First-principles data

| crystal | symmetry | system | functional | result |
|---|---|---|---|---|
| triclinic Cu$_2$ZnSnS$_2$Se$_2$ | P1 | P1 ordering, 50% unlike pairs | PET-OMat-S (machine-learned potential) | Voigt–Reuss–Hill shear modulus 25.48 GPa; Young's modulus (Voigt–Reuss–Hill average) 67.02 GPa; maximum zone-centre vibrational frequency of the computational cell 311.5 cm-1; energy relative to the C2 ordering 3.968 meV/atom; Poisson's ratio from the Hill-averaged bulk and shear moduli 0.315; longitudinal wave speed c$_L$ in a polycrystal 4.338 km/s |
| Ru3Ir2Ni2 | R-3m | - | optB86b-vdW | density of states N(E) averaged over approximately E$_F$ ± 0.2 eV 1.285 states/eV per atom |